At the hybrid DFT (HSE06) level, Cs2ReCl5F [I4mm] shows a calculated band gap of 3.09 eV.

According to r2SCAN+SOC, ScTi2Nb intermetallic [P4/mmm] has a magnetic anisotropy constant of -0.12 MJ/m³ and a magnetic anisotropy energy of -0.030 meV per magnetic atom.